bare (100)-oriented silicon surface with asymmetric dimers in a primitive (2×2) pattern, surface Si atom (bonded to 3 Si, and to Si of the adsorbate; 0.3 Å below the adsorbate-free surface's top heavy atom) beside reacted SiH3(NiPr2) (split into C6H16NSi (on Si) and H (on Si)), coverage 0.85 per nm² | HSE06 ΔSCF on r²SCAN+rVV10 geometries (remark: its lab check passed, but had no case like this; other products may be lower) | Si 2p3/2 XPS binding energy referred to the vacuum level of the surface before adsorption and calibrated to a single measured peak 104.54 eV | Si 2p3/2 BE shift from the substrate signal 0.25 eV
amorphous SiO2 with a surface Si-CH3 density of 4.1 nm⁻², surface Si atom (bonded to 4 O; 2.2 Å below the adsorbate-free surface's top heavy atom) beside reacted ClF3 (split into ClF (with no bond to the surface), CH3F (with CH3 from the slab, with no bond to the surface) and F (on Si)), coverage 0.69 per nm² | HSE06 ΔSCF on r²SCAN+rVV10 geometries (remark: its lab check passed, but had no case like this; one small patch, and a learned potential made the glass; other products may be lower) | Si 2p3/2 XPS binding energy referred to the vacuum level of the surface before adsorption and calibrated to a single measured peak 108.12 eV | Si 2p3/2 BE shift from the substrate signal 0.02 eV
bare, unpassivated NiSi(010) (space group No. 62, Pnma setting, b shortest), surface Si atom (bonded to 4 Ni and Si, and to Br of the adsorbate; 0.1 Å above the adsorbate-free surface's top heavy atom; one of 2 alike) beside reacted Br2 (split into 2 × Br (on Si)), coverage 0.89 per nm² | PBEsol ΔSCF on r²SCAN+rVV10 geometries (remark: its lab check passed, but had no case like this; the thin slab distorts; the surface is metastable, as it has a lower form; other products may be lower) | binding energy of the Si 2p3/2 photoemission line (zero at the Fermi level, calibrated using one measured line) 99.93 eV | Si 2p3/2 BE shift from the substrate signal 0.17 eV
pristine (0001) facet of β-phase Si3N4, surface Si atom (bonded to H and 3 N; 0.2 Å below the adsorbate-free surface's top heavy atom; one of 2 alike) beside reacted SiH4 (split into SiH3 (on N and Si) and H (on Si)), coverage 0.67 per nm² | HSE06 ΔSCF on r²SCAN+rVV10 geometries (remark: its lab check passed, but had no case like this; the surface is metastable, as it has a lower form; other products may be lower) | Si 2p3/2 XPS binding energy referred to the vacuum level of the surface before adsorption and calibrated to a single measured peak 107.25 eV | Si 2p3/2 BE shift from the substrate signal 0.44 eV